formula & space group & system & method & result \\
\hline
Lu$_{3}$N$_{4}$Ti & #221 & - & PET-OMAD-S (machine-learned potential) & volume per atom 11.8 Å³ per atom \\
GeHf$_{2}$ & #140 & (001) in-plane biaxial strain of +2.4%, no out-of-plane cell relaxation & BLYP & elastic strain energy 20.29 meV/atom; average of the two in-plane principal stresses (tension taken as positive) 6.340 GPa \\
NNb & #186 & - & GGA-PBE & density of electronic states g(E) within roughly 0.2 eV on either side of the Fermi level 0.290 states/eV per atom; Fermi-surface average of v$_{F}$ 3.129 10⁵ m/s \\
SZr & #187 & with the lattice vectors of TiS & optB88-vdW & lowest optical phonon frequency at Γ (imaginary shown as negative) 419.1 cm-1 \\